Calculated properties

When HfMoN [P4/nmm, tetragonal] is calculated with PET-MAD-S 1.6 (machine-learned potential), the bulk modulus is 236 GPa.
When WRh6Sn [P4/mmm, tetragonal] is calculated with PET-OMat-S (machine-learned potential) (remark: without LO-TO splitting), the maximum zone-center phonon frequency (no LO-TO splitting) is 224 cm-1.
We ran r²SCAN on AgRhGeS4 [Imma, orthorhombic] and found that its me* is 0.48 m_0.
We ran r²SCAN on Ba2OsBiO6 [R-3, rhombohedral] (+1.5% uniaxial strain along [1-100]) (remark: not the ground state) and found that its largest local magnetic moment (spin contribution) is 1.628 Bohr magnetons, its strain energy is 0.960 meV per atom and its uniaxial stress σ (positive in tension) is 1.713 GPa.
We ran MACE-MPA-0 (machine-learned potential) on Sn2PbSi [I-42d] (+2% uniaxial strain along [110]) and found that its strain energy is 0.862 meV per atom and its uniaxial stress σ (positive in tension) is 0.420 GPa.
When Nb3Mo [Fm-3m, cubic] is calculated with r²SCAN, the resistivity ρ at 300 K is 11.5 μΩ·cm.
When RbTaSCl4 [C2, monoclinic] is calculated with HSE06+D3, the lowest zone-center optical phonon frequency (negative if imaginary) is 41.01 cm-1.
We ran DD-PBE0 on KAgPtF6 [P312] (on the lattice of RbAgPtF6) and found that its theoretical band gap is 7.24 eV.
We ran r²SCAN on In2AgZn [P4mm] and found that its DOS within ~0.2 eV of EF is 0.353 states/eV per atom, its orientationally averaged unscreened plasma frequency is 9.026 eV, its ħω_p,ab is 9.581 eV, its c-axis unscreened plasma energy is 7.798 eV, its direction-averaged resistivity scaling figure of merit (ρ0λ) is 8.598 10⁻¹⁶ Ω m² and its ρλ perpendicular to the c-axis is 7.728 10⁻¹⁶ Ω m².
When Li3SbSe4 [I-42m, tetragonal] (on the lattice of Li3SbS4) is calculated with r²SCAN, the εs is 7.3.
When Cu2GaAlOSe3 [P1, triclinic] (on the lattice of Cu2InAlOSe3) is calculated with GGA-PBEsol, the theoretical band gap is 0.29 eV.
When GaAl2PAs2 [I-4m2, tetragonal] (+1% uniaxial strain along [001]) is calculated with GGA-PBEsol (remark: without LO-TO splitting), the maximum zone-center phonon frequency (no LO-TO splitting) is 413 cm-1.
We ran HSE on SiSn [P-6m2, hexagonal] (at 1.5 GPa) and found that its ΔV/V0 is -2.191 %.
We ran r²SCAN on Ta2CrCo [Fm-3m, cubic] and found that its ΔEf is -0.07 eV atom⁻¹.
We ran HSE on RhPtO2 [R-3m, rhombohedral] and found that its DOS within ~0.4 eV of EF is 0.073 states/eV per atom and its maximum phonon frequency at Γ (simulation cell) is 726.3 cm-1.
When Sn2TiSiO6 [R3] (on the lattice of Sn2HfSiO6) is calculated with rVV10 (remark: without LO-TO splitting), the maximum zone-center phonon frequency (no LO-TO splitting) is 655 cm-1.
We ran HISS on Mg4STeSe2 [Amm2, orthorhombic] and found that its atomic volume is 26.9 Å3/atom.
We ran SCAN on MgPb3O4 [P-43m, cubic] and found that its me* is 0.78 m_0.
We ran r²SCAN on K3RbF4 [Cmmm, orthorhombic] and found that its ΔEf is -2.91 eV atom⁻¹.
We ran MACE-MPA-0 (machine-learned potential) on Na2AgAsTe4 [I-4] and found that its ΔEf is -0.34 eV atom⁻¹.
We ran GGA-PBEsol on W3Ta [Ama2] (remark: without LO-TO splitting) and found that its maximum zone-center phonon frequency (no LO-TO splitting) is 250 cm-1.
When Mg2PtAg [P4/mmm, tetragonal] is calculated with GGA-PBEsol, the ΘD (elastic) is 242.8 K.
When BaCdCu2P2 [P-3m1, trigonal] (on the lattice of BaMgCu2P2) is calculated with HSE (remark: without LO-TO splitting), the maximum zone-center phonon frequency (no LO-TO splitting) is 255 cm-1.
When brownmillerite Ba2In2O5 (+2.4% uniaxial strain along [100]) is calculated with r²SCAN, the first-shell In bond distance (max.) is 2.375 Å and the average transverse strain is -0.903 %.